DFT results

| Formula | Space group | Case | Theory | Remark | Result |
|---|---|---|---|---|---|
| OH-terminated α-cristobalite SiO₂(101) with 4.9 single Si-OH groups per nm² | - | band of the La-O stretch of O bonded to Hf and La (mixed with the skeletal bend at Hf bonded to three N and O; 2 modes per cell) at the reacting site after the step La-O-H* + Hf(NMe2)4 → La-O-Hf(NMe2)3* + HNMe2 (earlier: LaCp3 binds at O-H and loses Cp as CpH, then H2O replaces the grafted group's Cp with OH, releasing CpH (twice)), A_cell = 1.6 nm² | rev-vdW-DF2 | other bonds also changed, which the equation doesn't show; the product may have lower forms | average length of the stretching bonds 2.244 angstrom |
| fluorite CeO₂ | - | oxygen vacancy defect, N↑ − N↓ equivalent to 1 μB at q = +1 and 2 μB at q = 0 | HISS | such values missed their lab check | free-to-bound emission linewidth at 0 K (hole capture in charge state 0) 0.56 eV |
| C | Fd-3m | Be on C's site next to interstitial C, in its lowest form at each charge | r2SCAN | the spin is unsure | Ω_rel for q = -2 with E_F at the valence-band maximum 14.0 Å^3; ΔV_rel (q = -2, E_F = E_C) 12.3 Å^3; minimum dE_f/dε over defect orientations for biaxial tensile strain in the (001) plane, q = -2, E_F at the VBM -1063 meV/%; upper bound over defect orientations of the formation energy change per unit tensile biaxial strain in the (001) plane, charge -2, Fermi level at VBM -384 meV/%; strain derivative of the defect formation energy for uniaxial stress along [110] (tensile strain positive), charge state -2, E_F at the VBM, minimum over defect orientations -543 meV/%; max. dE_f/dε over orientations (uniaxial stress ∥ [110], tensile ε > 0, q = -2, E_F = E_VBM) -164 meV/% |
| reaction Ni(CH2CHCH2)(Cp)* → Ni(cyclo[CCHCHCHCH])(CH2CHCH2)* + H* on Al/Ni-terminated NiAl(110) precovered with 2.1 CH3CH(CH2)CH3 per nm² | - | lateral cell area: 0.94 nm² | r²SCAN+rVV10//rev-vdW-DF2 | the same calculation in rev-vdW-DF2 missed its lab check on clean surfaces' barriers | barrier height from the adsorbed reactant to the transition state 0.90 eV; transition-state energy relative to the gas-phase reactant 0.06 eV; change in transition-state energy from the clean surface, with both energies relative to the gas 0.04 eV |